DFT results

C6H6N2OTe2 in P21 was studied in DFT (LDA) (remark: doubtful), where its mean electron effective mass equals 8.52 electron masses. Cu3AsTe4 in I-42m (+1.5% shear strain between [110] and [001]) was studied in DFT-r2SCAN, where its mean distance to the nearest neighbour equals 2.557 Å, its shortest distance from As to its first shell of neighbours equals 2.686 Å and its longest distance from As to its first shell of neighbours equals 2.708 Å. Within HSE06+D3, monoclinic Se₂Te in C2 (remark: doubtful: it relaxed to a cell whose proportions differ from the given one's by over 8%) is found to have a calculated band gap of 1.60 eV. Within rSCAN, cubic NaLaCo₄O₈ in F4̄3m is found to have a mean electron effective mass of 1.16 electron masses. rhombohedral KNaSr₂Cl₆ in R3 (uniaxial strain ε = +2.25% along [112̄0]) was studied in DFT-PBEsol, where its volume equals 30.6 Å³ per atom. Within DFT-PBEsol, cubic Co₂AlSi in Fm3̄m (AFM, alternating (001) planes) is found to have a volume of 10.7 Å³ per atom. Within BEEF-vdW, Zr3P in I-4 is found to have a density of states within about 0.4 eV of the Fermi level of 0.874 states/eV per atom. cubic CsKReBr₆ in F4̄3m was studied in LDA+U (remark: not the ground state), where its largest spin moment on one atom equals 1.743 μB. Within DFT-r2SCAN, trigonal Mg₂CdZnS₄ in P3m1 (-1.2% (0001) biaxial strain) is found to have a volume of 22.2 Å³ per atom. Within optB88-vdW, hexagonal Cu₁₀AlIn in P6̄2m is found to have a density of states within about 0.4 eV of the Fermi level of 0.278 states/eV per atom. monoclinic Ge₂ZrF₈ in C2/m (+1% axial strain along [010] at fixed cross-section) was studied in r2SCAN+rVV10, where its mean distance to the nearest neighbour equals 1.962 Å, its shortest distance from Zr to its first shell of neighbours equals 2.018 Å and its longest distance from Zr to its first shell of neighbours equals 2.038 Å. Within DFT-PBEsol, rhombohedral Au₈In₃Sn in R3m (remark: without LO-TO splitting) is found to have a highest zone-center phonon frequency of 212 cm⁻¹. HgSbSe2I in C2/m was studied in DFT-PBEsol, where its calculated band gap equals 0.86 eV. Within rev-vdW-DF2, PdTe2O6F2 in P-3 is found to have a volume of 14.2 Å³ per atom. Within rev-vdW-DF2, cubic tetrafluorogermane in I4̄3m (P = 3 GPa) is found to have an onset of strong absorption (10 per μm) of 5.516 eV, a reflectance at 589 nm of 4.186 %, a refractive index at 589 nm of 1.514, an extinction coefficient at 589 nm of 0.000, a refractive index at 193 nm of 1.698 and an extinction coefficient at 193 nm of 0.315. monoclinic NaInAs in C2/m was studied in TM, where its density of states within about 0.2 eV of the Fermi level equals 0.073 states/eV per atom.